## PaSc2NaO6 (space group R3)
r²SCAN shifted to the HSE06 gap results
long-wavelength limit of the optical refractive index n∞: 1.97
ion-clamped dielectric constant: 3.87
index of refraction n for 589 nm light: 2.01
optical birefringence (λ → ∞): 0.031
birefringence at 589 nm: 0.033
Abbe number: 36

## RbKFeO3 (space group P-1)
r²SCAN+U shifted to the HSE06 gap results
long-wavelength limit of the optical refractive index n∞: 1.98
ion-clamped dielectric constant: 3.92
index of refraction n for 589 nm light: 2.14
optical birefringence (λ → ∞): 0.370
birefringence at 589 nm: 0.531
direct absorption onset at α = 1 μm⁻¹: 2.49 eV

## NiCd6O8 (space group Fm-3m)
r²SCAN+U shifted to the HSE06 gap results
long-wavelength limit of the optical refractive index n∞: 2.29
ion-clamped dielectric constant: 5.26
index of refraction n for 589 nm light: 2.48
direct absorption onset at α = 1 μm⁻¹: 2.47 eV
calculated onset energy in excess of the band gap Eg: 0.74 eV
direct absorption onset at α = 10 μm⁻¹: 3.11 eV

## Sn2ScNaF8 (space group P-1)
r²SCAN+rVV10 shifted to the HSE06 gap results
long-wavelength limit of the optical refractive index n∞: 1.64
ion-clamped dielectric constant: 2.68
index of refraction n for 589 nm light: 1.67
optical birefringence (λ → ∞): 0.050
birefringence at 589 nm: 0.057
Abbe number: 31

## FeTlRb2O4 (space group I-4)
r²SCAN+U shifted to the HSE06 gap results
long-wavelength limit of the optical refractive index n∞: 1.94
ion-clamped dielectric constant: 3.77
index of refraction n for 589 nm light: 2.06
optical birefringence (λ → ∞): 0.092
birefringence at 589 nm: 0.081
direct absorption onset at α = 1 μm⁻¹: 2.73 eV

## Ag9Ge2O8(NO3) (space group P1)
r²SCAN shifted to the HSE06 gap results
long-wavelength limit of the optical refractive index n∞: 2.22
ion-clamped dielectric constant: 4.95
index of refraction n for 589 nm light: 2.40
optical birefringence (λ → ∞): 0.123
birefringence at 589 nm: 0.195
direct absorption onset at α = 1 μm⁻¹: 1.63 eV

## GaInFr2I6 (space group Fm-3m)
r²SCAN+rVV10 shifted to the HSE06 gap results
long-wavelength limit of the optical refractive index n∞: 2.74
ion-clamped dielectric constant: 7.50
index of refraction n for 589 nm light: 1.87
direct absorption onset at α = 1 μm⁻¹: 1.32 eV
calculated onset energy in excess of the band gap Eg: 0.87 eV
direct absorption onset at α = 10 μm⁻¹: 1.32 eV

## HfZnN2 (space group R-3m)
r²SCAN shifted to the HSE06 gap results
long-wavelength limit of the optical refractive index n∞: 2.57
ion-clamped dielectric constant: 6.59
index of refraction n for 589 nm light: 2.72
optical birefringence (λ → ∞): 0.086
birefringence at 589 nm: 0.094
direct absorption onset at α = 1 μm⁻¹: 3.27 eV

## KNa2AlP2 (space group Ibam)
r²SCAN+rVV10 shifted to the HSE06 gap results
long-wavelength limit of the optical refractive index n∞: 2.44
ion-clamped dielectric constant: 5.96
index of refraction n for 589 nm light: 2.81
optical birefringence (λ → ∞): 0.149
birefringence at 589 nm: 0.257
direct absorption onset at α = 1 μm⁻¹: 2.24 eV

## LuEuSi4N7 (space group P6_3mc)
r²SCAN shifted to the HSE06 gap results
long-wavelength limit of the optical refractive index n∞: 2.13
ion-clamped dielectric constant: 4.54
index of refraction n for 589 nm light: 2.19
optical birefringence (λ → ∞): 0.015
birefringence at 589 nm: 0.025
direct absorption onset at α = 1 μm⁻¹: 2.83 eV

## PuBe2Ba2O6 (space group R-3m)
r²SCAN shifted to the HSE06 gap results
long-wavelength limit of the optical refractive index n∞: 1.89
ion-clamped dielectric constant: 3.57
index of refraction n for 589 nm light: 1.93
optical birefringence (λ → ∞): 0.041
birefringence at 589 nm: 0.049
Abbe number: 29

## SrCoTaO5 (space group C2/c)
r²SCAN+U shifted to the HSE06 gap results
long-wavelength limit of the optical refractive index n∞: 2.07
ion-clamped dielectric constant: 4.28
index of refraction n for 589 nm light: 2.16
optical birefringence (λ → ∞): 0.090
birefringence at 589 nm: 0.111
Abbe number: 14

## PaPdTlSe3 (space group Cmcm)
r²SCAN+rVV10 shifted to the HSE06 gap results
long-wavelength limit of the optical refractive index n∞: 3.23
ion-clamped dielectric constant: 10.4
index of refraction n for 589 nm light: 4.09
optical birefringence (λ → ∞): 0.416
birefringence at 589 nm: 1.337
direct absorption onset at α = 1 μm⁻¹: 1.67 eV

## C10H12AgN5O3 (space group C2/c)
r²SCAN+rVV10 shifted to the HSE06 gap results
long-wavelength limit of the optical refractive index n∞: 1.78
ion-clamped dielectric constant: 3.16
index of refraction n for 589 nm light: 1.83
optical birefringence (λ → ∞): 0.298
birefringence at 589 nm: 0.335
Abbe number: 21

## Ca6RuN5 (space group Cmcm)
r²SCAN shifted to the HSE06 gap results
long-wavelength limit of the optical refractive index n∞: 2.43
ion-clamped dielectric constant: 5.91
index of refraction n for 589 nm light: 2.45
optical birefringence (λ → ∞): 0.149
birefringence at 589 nm: 0.027
direct absorption onset at α = 1 μm⁻¹: 1.50 eV

## MnBO3 (space group P2_1/m)
r²SCAN+U shifted to the HSE06 gap results
long-wavelength limit of the optical refractive index n∞: 2.03
ion-clamped dielectric constant: 4.13
index of refraction n for 589 nm light: 2.12
optical birefringence (λ → ∞): 0.281
birefringence at 589 nm: 0.326
Abbe number: 13